formula, space group, system, theory, remark, result
Rb4CdAs2, R-3m, -, LAK, -, hole effective mass mh* harmonically averaged over directions 2.190 m_e
BaSrTi2O6, P4/mmm, -, PBEsol+U, doubtful, hole effective mass mh* harmonically averaged over directions 1.111 m_e
Cs2PbCl2At2, I4/mmm, -, SCAN, -, hole effective mass mh* harmonically averaged over directions 0.815 m_e
Mg2Cd4Se2S3Te, Cm, +1.8% shear strain between [100] and [010], DFT-r2SCAN, -, hole effective mass mh* harmonically averaged over directions 0.463 m_e; elastic strain energy 0.533 meV atom⁻¹; shear stress 0.347 GPa